According to r²SCAN, an O vacancy with added H near the interface of Al2O3 on GaN(0001) (4.8 Å into the amorphous Al2O3 from interface 1, the Ga face, (0001), of GaN against Al2O3) (remark: one site in one model; not checked against measurements) has a binding energy (positive if bound) relative to a free H atom (charge +1 before and after) of 3.72 eV, a binding energy (positive if bound) relative to a free H atom (charge 0 before and after) of 1.54 eV and a binding energy (positive if bound) relative to a free H atom (Fermi level at the CBM of GaN) of 2.49 eV.
At the DD-PBE0 on HSE06 geometries level, the Pd(In) defect in bixbyite indium sesquioxide (space group Ia-3) (charge 0, spin 1/2, on the In site with 6 O at a mean 2.18 Å, about Ci symmetry, nucleus: In with 6 O at 2.14 to 2.24 Å, 3.35 Å from the atom with the most spin, mean of 2 alike, the lower in axial coupling's size of 2 such) shows a quadrupole coupling eQVzz/h of ¹¹⁵In of 148 MHz and a net spin on the atom (in its Voronoi cell) of -0.001 electrons.
According to HSE, oxygen interstitial near the interface between orthorhombic HfO₂(100) and amorphous SiO₂ (5.6 Å into the orthorhombic HfO2 from interface 2, bonded to 3 Hf + 1 O at charge 0, bonded to 3 Hf at charge -2) (remark: one site in one model) has a net spin moment (charge state -1) of 1 μB, a length of the O atom's shortest bond, to Hf (charge state -1) of 2.054 Å, an intrinsic atomic orbital (IAO) charge of the O atom (charge state -1) of -0.62 e and a largest Hirshfeld spin of one atom, on O (charge state -1) of 0.48 μB.
At the G0W0@ωB97X-D3(BJ)//ωB97X-D3(BJ) level, gaseous TeCl(OSiMe3) (name: chloro(trimethylsiloxo)tellurium) (remark: not checked against measurements) shows a binding energy of occupied level 14 (counted from the highest, with levels of like energy grouped) of 19.8 eV, a binding energy of occupied level 15 (counted from the highest, with levels of like energy grouped) of 22.2 eV, a binding energy of occupied level 16 (counted from the highest, with levels of like energy grouped) of 23.1 eV, a binding energy of occupied level 17 (counted from the highest, with levels of like energy grouped) of 25.1 eV and a binding energy of occupied level 18 (counted from the highest, with levels of like energy grouped) of 30.1 eV.
At the DD-PBE0 on HSE06 geometries level, the Zn(Ga)-Li(Zn) associate in indium gallium zinc oxide (space group P2/m) (Ga and Zn ordered in rows, charge -1, spin 1/2, about C1 symmetry, nucleus: O with 1 Li at 1.95 Å and 3 In at 2.12 to 2.14 Å, 2.81 Å from the atom with the most spin) shows an isotropic ¹⁷O hyperfine coupling a of -7.69 MHz, an axial ¹⁷O hyperfine coupling b (A∥ = a + 2b) of -5.33 MHz, a quadrupole coupling eQVzz/h of ¹⁷O of 2.84 MHz and a net spin on the atom (in its Voronoi cell) of 0.028 electrons.
According to r2SCAN+rVV10, the reaction Hf-N + H2 → Hf-H + H-N of one molecule with one Hf-N bond in amorphous Hf₂Si₂O₅N₂ network (at one 2.22 Å bond picked as typical, with the attacked Hf bonded to 3 O and 4 N, and the leaving N to 4 Hf at angles of 94°, 112° and 113° to the bond, at the transition state) (remark: a learned potential made the glass; other bonds change too; the attacked bond doesn't fully break) has an imaginary wavenumber with the rest of the glass held still of 73 cm-1, a distance from the attacked Hf to the leaving N of 2.33 Å, a distance from the attacked Hf to the molecule's attacking H of 2.24 Å, a distance from the molecule's attacking H to the transferred H of 1.90 Å and a distance from the leaving N to the transferred H of 1.04 Å.
According to RPBE//rev-vdW-DF2, Rh(acac)3 adsorbed on Rh(111) precovered with 3.2 C2H5 per nm² (1.57 nm² cell, acac: acetylacetonate) (remark: the same calculation in rev-vdW-DF2 missed its lab check on clean surfaces) has an adsorption energy (negative if bound) of 3.58 eV and a change in adsorption energy from the clean surface (positive if weaker) of 2.03 eV.
At the binary-encounter-Bethe (BEB) theory on G0W0 levels//ωB97X-D3(BJ) level, gaseous Mo(CO)5(py) (name: pentacarbonyl(pyridine)molybdenum) (remark: not checked against measurements) shows an electron-impact ionization rate coefficient (Maxwellian electrons, kT = 2 eV) of 1.8e-15 m³/s, an electron-impact ionization rate coefficient (Maxwellian electrons, kT = 3 eV) of 1e-14 m³/s, an electron-impact ionization rate coefficient (Maxwellian electrons, kT = 5 eV) of 5.1e-14 m³/s and an electron-impact ionization rate coefficient (Maxwellian electrons, kT = 10 eV) of 2.4e-13 m³/s.
At the HSE06+D3(BJ)//r2SCAN+rVV10 level, a single chlorine adatom supported on monolayer SnS₂ in the 1T phase (remark: not checked against measurements) shows an adsorption energy from the free atom (negative if bound) of -0.702 eV.
According to ωB97M-V/SMD//B3LYP-D4, the third transition state in the aqueous cleavage of the Si-O bond of SiF3-OSiF3 (a cluster model of SiO2) by H3PO4 (3 further explicit waters, etchant at 1 mol/L, associative path; at this point: Si-O breaks and 2 H transfers) has a Si-O Wiberg bond order (bond to the leaving group) of 0.05, an intrinsic atomic orbital charge on the central Si of 2.03 e and an intrinsic atomic orbital charge on the leaving O of -0.92 e.
At the transition-state theory on rev-vdW-DF2 with r2SCAN+rVV10's prefactor level, a single Ag adatom on monolayer 1T-HfSe2 (remark: the same calculation in r2SCAN+rVV10 missed its lab check on barriers) shows a rate per path of hopping in the easiest direction (25 °C) of 4.1e+08 s⁻¹, a rate per path of hopping in the easiest direction (100 °C) of 2.2e+09 s⁻¹, a rate per path of hopping in the easiest direction (250 °C) of 1.5e+10 s⁻¹ and a rate per path of hopping in the easiest direction (400 °C) of 4.2e+10 s⁻¹.
According to harmonic transition-state theory on RPBE//rev-vdW-DF2, *RuHCl(CO)₃ + *H → *RuCl(CO)₃ + *H₂ on the mixed Al/Ru-terminated RuAl(110) surface (remark: only an estimate, as no saddle converged) has a log10 of the forward rate constant in s⁻¹ (200 °C, per site at unit coverages) of 4.0, a log10 of the forward rate constant in s⁻¹ (300 °C, per site at unit coverages) of 5.9, a log10 of the forward rate constant in s⁻¹ (400 °C, per site at unit coverages) of 7.2 and a log10 of the backward rate constant in s⁻¹ (300 °C, per site at unit coverages) of 4.4.